RPBE on rev-vdW-DF2 geometries run on Zr/1H-TaS₂ free-standing monolayer with one S2 double vacancy, both S atoms of a column removed (one Zr atom) (remark: not checked against measurements) finished: through-plane migration barrier across the sheet from the landing site = 2.67 eV
HISS run on an In vacancy with added H near the interface of amorphous Al2O3 on amorphous In3GaZn2O8, 2.3 Å into the amorphous In3GaZn2O8 from interface 1 (remark: one site in one model; includes a wider rearrangement of the stack; the defect moves or rebonds away from this site; not checked against measurements) finished: detachment energy of hydrogen as a free atom, with the charge state staying at +2 = 4.80 eV, detachment energy of hydrogen as a free atom, with the charge state staying at -2 = 5.27 eV, binding energy Eb referenced to an isolated H atom, positive for a bound state, for the Fermi level at the conduction band minimum of amorphous In₃GaZn₂O₈ = 4.59 eV
HSE06 + one-dimensional multiphonon theory run on wurtzite GaN (P63mc), N on Ga's site, net spin 0 μB at charge +2 and 1 μB at charge +1, in a metastable form at charge +1 (remark: other routes probably dominate; such values missed their lab check badly, and real capture can be far faster) finished: electron capture cross-section σn at 300 K via direct multiphonon emission, defect charge q = +2 before capture = 1.8e-19 cm², electron capture cross-section σn at 150 K via direct multiphonon emission, defect charge q = +2 before capture = 3.8e-20 cm², electron capture cross-section σn at 450 K via direct multiphonon emission, defect charge q = +2 before capture = 9.9e-19 cm², electron trapping coefficient at 300 K via direct multiphonon emission, trap charge state +2 prior to capture = 4.8e-12 cm³/s, apparent activation energy for thermally activated electron capture, from σn(T) near 300 K, capture at charge +2 = 0.09 eV
r2SCAN ΔSCF on r2SCAN+rVV10 geometries run on OH-terminated amorphous InGaZnO₄ (6.9 OH nm⁻²), N atom (bonded to 2 C and Ta, and to Ga of the surface) of intact adsorbed Ta(NMe2)5, adsorption density 0.86 nm⁻² (remark: not checked against measurements; one small patch, and a learned potential made the glass; the surface is metastable, as it has a lower form; at best metastable, as a reacted form is lower) finished: core-level N 1s binding-energy shift (relative to N bonded to 2 C and Ta in gaseous Ta(NMe2)5, 1.45, 1.45 and 2.04 Å from its heavy neighbours) = 0.16 eV, initial-state part of the N 1s shift (relative to N bonded to 2 C and Ta in gaseous Ta(NMe2)5, 1.45, 1.45 and 2.04 Å from its heavy neighbours) = 1.01 eV, final-state (screening) part of the N 1s shift (relative to N bonded to 2 C and Ta in gaseous Ta(NMe2)5, 1.45, 1.45 and 2.04 Å from its heavy neighbours) = -0.85 eV
DFT-r2SCAN run on Mn at the Σ13 (320)[001] symmetric tilt grain boundary in fcc Cu, substituting for Cu 1.3 Å from the boundary plane, one solute atom per 0.69 nm² (remark: this method missed its lab check) finished: energy change on moving the solute from a substitutional site in bulk Cu to the segregation site = -0.06 eV
RPBE//r2SCAN+rVV10 run on α-quartz SiO2(0001) with 9.7 F per nm², etch step (*O)SiF3 + CF2(g) → SiF3-CF2-*O (CF2 inserting into the Si-O back bond; once the site has reacted with 1 HF), 1.44 nm² cell (remark: not checked against measurements) finished: adsorption energy E_ads before reaction (negative = exothermic) = 0.09 eV, relative energy of the product (separated reactants = 0) = 0.05 eV
RPBE on rescaled r2SCAN geometries run on W (Im-3m), B trapped at a vacancy, B next to 5 W, including the vacancy's formation, B taken from B2H6 with release of H2 (remark: not checked against measurements) finished: heat of solution without zero-point correction = 2.79 eV, dissolution energy with r2SCAN zero-point correction = 2.42 eV
transition-state theory on r2SCAN-D4//PBE0-D3(BJ) run on gas-phase reaction CdMe2 + NH3 → CdMe(NH2) + CH4 (remark: not checked against measurements; a structure keeps a stray imaginary mode; the barrier from the reactants' complex may be much higher) finished: log10 of the pseudo-first-order rate coefficient (s⁻¹) at 200 °C under 100 Pa of the co-reactant = -8.0, log10 of the pseudo-first-order rate coefficient (s⁻¹) at 300 °C under 100 Pa of the co-reactant = -5.9, log10 of the pseudo-first-order rate coefficient (s⁻¹) at 400 °C under 100 Pa of the co-reactant = -4.4
one-shot HSE06 on r2SCAN+rVV10 orbitals and geometries run on free-standing SnO₂ in the rutile structure (P42/mnm, (100) slab, thickness = 6 cation layers), cell: 2×1, cell area: 30 Å², NH₃ uptake: 2 per face per cell (remark: not checked against measurements; sensitive to the arrangement of H) finished: shift in bulk-based ionization potential from the bare-slab value (averaged over both surfaces) = -3.51 eV
a collision-limit estimate on CCSD(T)//PBE0-D3(BJ) run on the gas-phase reaction VOCl3 → VCl3 + O (remark: not checked against measurements; the program warned about an electronic state) finished: log10 of the upper-bound first-order rate constant (s⁻¹) in the high-pressure limit at 200 °C = -44.8, log10 of the upper-bound first-order rate constant (s⁻¹) in the high-pressure limit at 300 °C = -33.8, log10 of the upper-bound first-order rate constant (s⁻¹) in the high-pressure limit at 400 °C = -26.1
PBEsol ΔSCF on r2SCAN geometries run on diamond cubic Si (Fd-3m), N on Si's site next to interstitial O, charge -1, atom: Si with 1 O at 1.62 Å, 1 N at 1.78 Å and 2 Si at 2.34 to 2.43 Å, 1.6 Å from the defect (remark: such values missed their lab check; one k-point can split like atoms by about 0.3 eV; the frozen core may make Si's shifts 10 to 20% too large) finished: Si 2p core-level shift (CLS) referenced to the ideal bulk crystal = 1.03 eV
DD-PBE0 + transition-state theory with r2SCAN prefactors run on an O vacancy in amorphous In-Ga-Zn oxide (In:Ga:Zn = 1:3:2), 168-atom sample no. 3 (remark: a learned potential made the glass; not checked against measurements; the highest saddle's energy is only estimated) finished: activation energy for defect diffusion (charge +2, 100–400 °C) = 1.28 eV, log₁₀(D₀ / cm² s⁻¹) for charge state +2, 100–400 °C = -1.5